Task: estimate the CCSD(T)//ωB97X-D3(BJ) result for the loss of F⁻ from CHF$_2$CF$_2$CH$_2$F on gas-phase electron attachment to leave neutral CHF$_2$CF$_2$CH$_2$ (parent molecule: 1,1,2,2,3-pentafluoropropane) (remark: not checked against measurements).
Answer: minimum energy thermochemically required for the reaction at 0 K 1.32 eV

Task: estimate the HSE06 (partly with r2SCAN force constants) + T-matrix and Boltzmann transport result for Zn on C's site in 3C-SiC (F-43m) (charge +1, 3 unpaired electrons, no free-carrier scattering, 1e20 defects/cm³) (remark: the same calculation in r2SCAN missed its lab check on dopants that give free carriers; the defect's scattering is probably a little low; leaves out scattering by the defect's spin or reorientation; may not be converged in the phonon mesh; from a small supercell, whose images affect the defect strongly).
Answer: reduction in lattice thermal conductivity at 300 K 61 % and thermal resistivity increment ΔW (300 K) 2.8 m K/kW

Task: estimate the r2SCAN-D4//ωB97X-D3(BJ) result for the gas-phase dissociative ionization e⁻ + GaCl2Br → GaCl2 + Br⁺ + 2 e⁻ (remark: not checked against measurements).
Answer: minimum energy thermochemically required for the reaction at 0 K 15.35 eV

Task: estimate the r2SCAN on r2SCAN+rVV10 geometries result for a surface W atom (bonded to H and 10 W, and to C of the adsorbate; level with the adsorbate-free surface's top heavy atom; one of 2 alike) beside the adsorbed product of the step SiMe3* → SiMe2* + Me* (earlier: SiMe3(NMe2) dissociates at its bond to NMe2) on bare (110)-oriented tungsten surface (areal coverage of 0.88 per square nanometer) (remark: the product may have lower forms).
Answer: ground-state Bader charge of W 0.11 e, atoms-in-molecules (AIM) charge on W with the core vacancy present and its charge counted -0.46 e and max–min spread in initial-state W 4f7/2 chemical shifts among like atoms 0.15 eV

Task: estimate the RPBE//rev-vdW-DF2 result for the reaction Mo(NH3)(OH)* → Mo(H2O)(NH2)* on Mo/N-terminated β-Mo2N(001) (remark: only an estimate, as no saddle converged; further bonds break past the saddle).
Answer: E$_a$ from the adsorbed reactant 1.13 eV

Task: estimate the PBEsol on r2SCAN geometries result for the point defect Al$_{Mo}$ in Mo$_2$C (Pbcn, no. 60) (remark: not checked against measurements).
Answer: heat of solution of aluminum (references: bulk Al and bulk Mo) 0.51 eV

Task: estimate the r2SCAN+rVV10 result for the reaction O-H* + SiMe3Cl + pyridine → O-SiMe3* + pyridine·HCl (first ligand exchange) on alpha-cristobalite SiO$_2$ (101) surface, single silanol coverage 4.9 /nm² (slab model with a 1.63 nm² lateral cell).
Answer: R(Si-O) in the transition-state geometry, new bond 2.15 angstrom, R(O-H) in the transition-state geometry, bond broken 1.52 angstrom, R(Si-Cl) in the transition-state geometry, bond broken 2.22 angstrom and lower bound on the size of the imaginary frequency along the reaction coordinate at the TS 107 cm⁻¹

Task: estimate the HSE06 on r2SCAN geometries result for an O atom (bonded to 2 In and 1 Ga; 3.68 Å from the defect) at interstitial H (charge -1; as a hydroxyl; nearest metals Ga at 2.4 Å, In at 2.7 Å, Ga at 2.7 Å, In at 2.9 Å and Ga at 3.2 Å) in a-InGaZnO$_4$ (cooling rate 3 K/ps) (remark: such values missed their lab check; a learned potential made the glass; it may ionize in a larger cell; metals trap two of the electrons, and in HSE06 such forms are almost never as stable as charge +1).
Answer: NQCC C_Q for ¹⁷O 4.94 MHz

Task: estimate the ωB97X-D3(BJ) result for gaseous BMe(OH2) (name: aqua(methyl)boron).
Answer: Hirshfeld charge on B 0.10 e, charge on the methyl ligand from Hirshfeld population analysis 0.02 e and Hirshfeld charge on the aqua ligand -0.12 e

Task: estimate the ωB97M-V//ωB97X-D3(BJ) result for the gas-phase dissociative ionization e⁻ + Rh(acac)(cod) → Rh(acac)⁺ + cod + 2 e⁻ (acac: acetylacetonato, cod: 1,5-cyclooctadiene) (remark: not checked against measurements).
Answer: minimum energy thermochemically required for the reaction at 0 K 10.56 eV

Task: estimate the CCSD(T)//ωB97X-D3(BJ) result for the gas-phase dissociative electron attachment e⁻ + SiF3(OiPr) → SiF3⁻ + OiPr (remark: not checked against measurements).
Answer: minimum energy thermochemically required for the reaction at 0 K 3.20 eV

Q: What does scalar-relativistic r2SCAN give for the helium–nickel neutral-atom pair in isolation (lowest-lying electronic state obtained)?
A: The highest occupied one-electron energy level at an internuclear separation of 0.05 Å is -5.85 eV, the highest occupied one-electron energy level at an internuclear separation of 0.07 Å is -5.79 eV, the highest occupied one-electron energy level at an internuclear separation of 0.1 Å is -5.74 eV, the highest occupied one-electron energy level at an internuclear separation of 0.125 Å is -5.73 eV, the highest occupied one-electron energy level at an internuclear separation of 0.15 Å is -5.74 eV and the highest occupied one-electron energy level at an internuclear separation of 0.2 Å is -5.77 eV.

Q: What does optB88-vdW//rev-vdW-DF2 give for the reaction Ru(C2H5)Cp(CO)2* → Ru(C2H5)Cp(CO)* + CO* on Ru(10-15) (remark: this method puts whole depositions too far uphill)?
A: The reaction energy with each species adsorbed separately is -1.61 eV.

Task: estimate the harmonic transition-state theory on optB88-vdW//rev-vdW-DF2 result for the surface reaction CH$_3$C(CH$_2$)CH$_3$_ads → CH$_3$C(CH$_2$)CH$_2$_ads + H_ads on single-crystal Mo(111) (remark: the same calculation in rev-vdW-DF2 missed its lab check on barriers).
Answer: log10(k$_1$/s⁻¹), forward step, T = 200 °C 11.4, log10(k$_1$/s⁻¹), forward step, T = 300 °C 11.7, log10(k$_1$/s⁻¹), forward step, T = 400 °C 11.9, common logarithm of the rate constant of the back reaction in s⁻¹ per site, at 300 °C and unit coverages 6.8 and reactive sticking coefficient at 300 °C (log10) 0.0

Task: estimate the HSE06 on r2SCAN geometries result for SiGe (F-43m) with Sn on 6.25% of the Si sites (1.5×10²¹ cm⁻³) (ordered alloy, periodic array of neutral dopants, at the undoped r2SCAN lattice, no spin-orbit coupling) (remark: not checked against measurements).
Answer: shift of the valence band maximum on doping, referenced to the host atomic cores 0.062 eV, unfolded weight at the valence band edge E$_v$ 96 %, Sn-projected weight of the valence-band edge 6.0 %, doping-induced conduction band edge shift (aligned at the host cores) 0.001 eV, retained spectral weight at the conduction band minimum (CBM) 98 % and projection of the CBM state onto Sn 4.2 %

Task: estimate the CCSD(T)//ωB97X-D3(BJ) result for the gas-phase dissociative ionization e⁻ + AlMeI → AlMe⁺ + I + 2 e⁻ (remark: not checked against measurements).
Answer: minimum energy thermochemically required for the reaction at 0 K 9.91 eV